Within HSE, In3AlN4 [P-43m] (on the lattice of Ga3AlN4) is found to have a computed band gap of 2.5 eV.